DFT results

Ni on La's site in hexagonal La2O3 (P-3m1) (charge 0, spin 3/2, about C3v symmetry, nucleus: La with 7 O at 2.36 to 2.77 Å, 3.93 Å from the atom with the most spin, mean of 6 alike) was studied in HSE06 (remark: hardly checked against measurements for such a metal; the isotropic part lacks core polarization), where its ¹³⁹La isotropic hyperfine coupling constant equals 6.01 MHz and its ¹³⁹La dipolar hyperfine term A_dip (A∥ = A_iso + 2A_dip) equals 1.33 MHz.
Within HSE06, a defect pair of carbon on the aluminum site and lanthanum on the aluminum site in alpha-Al2O3 (charge 0, spin 1/2, about C1 symmetry, nucleus: La with 10 O at 2.11 to 2.97 Å, part of the defect, 3.17 Å from the atom with the most spin) (remark: the isotropic part lacks core polarization) is found to have a ¹³⁹La isotropic hyperfine coupling constant of 4.36 MHz and a ¹³⁹La dipolar hyperfine term A_dip (A∥ = A_iso + 2A_dip) of 1.78 MHz.